Calculated properties

r2SCAN meta-GGA gives an O vacancy in the interfacial region of orthorhombic HfO2(100) on amorphous SiO2 (in o-HfO2, 0.7 Å away from interface 1) (remark: one site in one model; one charge is only metastable; the same calculation in HSE06 missed its lab check) a transition level above valence band of orthorhombic HfO2 (-1/-2) of 5.14 eV.